unsupported 8-cation-layer (011) slab cleaved from ferroelectric o-HfO2 (Pca21), polar axis along c, 3 HCl adsorbed on each surface per 37 Å² cell | PBEsol on r2SCAN+rVV10 geometries (remark: not checked against measurements; it may have no barrier to the lower form; some molecules are loosely bound and turn easily; sensitive to the arrangement of H; only metastable) | vacuum level difference between the polar faces (positive minus negative): -0.61 eV